First-principles data

Within DFT (PBEsol), the point defect Sn_Pt in tetragonal diplatinum silicide (1 in 16) is found to have a DOS near E_F (about ±0.4 eV) of 0.368 states/eV per atom.
Within r2SCAN meta-GGA, the point defect Hf_W (site 1 of 2) in W2Ru3Ir3 in P-6m2 (1 in 6) is found to have an a of 5.493 Å, a unit-cell parameter c of 4.399 Å, an average bond length at the dopant site (12 nearest neighbors) of 2.767 Å and a relative variation of the volume per atom of 1.152 %.
Within r2SCAN meta-GGA, the point defect Mn_Ir (4-fold site) in La2Ir3CuP4 in C222 (1 in 9) is found to have an a of 6.000 Å, a lattice constant b of 6.028 Å, a unit-cell parameter c of 9.518 Å, an average bond length at the dopant site (4 nearest neighbors) of 2.518 Å and a relative variation of the volume per atom of 0.794 %.
Within WC, the point defect Al_Ge in Sc10Ge3Te3 in P31m (1 in 9) is found to have a DOS near E_F (about ±0.4 eV) of 0.830 states/eV per atom.
Within HSE06 hybrid DFT, the point defect Sn_Pb (site 3 of 4) in Pb8S6SeTe in P2/m (1 in 16) is found to have a calculated largest gap near E_F of 0.505 eV and a calculated E_LUMO − E_HOMO of 0.505 eV.
Mg8N4HF3 in R-3m was studied in HSE06 hybrid DFT, where its onset of the high-absorption region (α ≥ 10/μm) equals 4.718 eV, its reflectance R at λ = 589 nm equals 9.641 %, its 589 nm refractive index equals 1.901, its absorption index k at 589 nm equals 0.000, its 193 nm refractive index equals 2.090 and its absorption index k at 193 nm equals 0.826.
The point defect Ni_Ag in RbAgHgSe2 in C2/m (1 in 6) was studied in r2SCAN+rVV10 (remark: doubtful: the moment doesn't fit the electron count, so bands are partly filled on this k-mesh), where its total magnetic moment per cell equals 1.111 Bohr magnetons and its highest spin moment of any atom equals 0.966 Bohr magnetons.
A (100)-oriented surface of ZrTi3N4 in I4/mmm (10.8 Å film) was studied in r2SCAN+rVV10, where its vacuum work function equals 2.57 eV.
A (100)-oriented surface of Pt2CuGa in I4/mmm (9.9 Å film) was studied in DFT-LDA (remark: doubtful), where its DOS near E_F (about ±0.2 eV) equals 0.400 states/eV per atom.
Within DFT (PBEsol), a (110)-oriented surface of plutonium monobismuthide in Fm-3m (6.7 Å film) (remark: not the ground state) is found to have a magnetic moment of 2.61 μB per atom.
Pd3AuCu in C2/c was studied in DFT-LDA (remark: doubtful: it includes the strain energy of another functional's geometry), where its ΔE_f equals -0.04 eV/atom.
Within HSE06 hybrid DFT, Cd5Se3Te2 in Imm2 is found to have a volumetric mass density of 5.575 g/cc, a mean distance to the closest neighbouring atom of 2.696 Å, an a of 4.463 Å, a lattice constant b of 22.35 Å, a unit-cell parameter c of 6.295 Å and a mean interatomic distance between selenium and its 4 nearest neighbouring atoms of 2.678 Å.